Simulation summary

At the level of a mean-field microkinetic model on rev-vdW-DF2 (worse than guessing on published processes), thermal ALD of TiSi2 on Si/Ti-terminated C54-TiSi2(131) (axes a < b < c) from Ti(CH3CH(CH3)O)4, then SiCl4, then H2 (doses: 10 Pa for 2 s then 100 Pa for 10 s then 100 Pa for 10 s, with 5 s purges) (remark: this model missed its lab check; growth from the precursor alone may be false; the model has no sink for the precursor's carbon, so any that stays limits growth; saturation is unsure, as dense layers rebuild the surface; no growth of TiSi2, with solid TiC favoured; that may be false, as this functional puts deposition too far uphill) shows a net growth per cycle (GPC) of Si at 100 °C of 0.00 atoms/nm² and a net growth per cycle (GPC) of Ti at 100 °C of 0.00 atoms/nm².